DFT results

[r²SCAN+SOC] trigonal Al2In2N3P in P3m1, No. 156: E_f = -0.55 eV per atom
[HSE] rock-salt CaSe in Fm-3m, +1% uniaxial strain along [111]: calculated band-gap energy = 3.02 eV [experimental value: unstrained CaSe (NaCl type, Fm-3m): band gap = 3.85 eV (single crystal, 2 K, indirect, X conduction band to Gamma valence band)]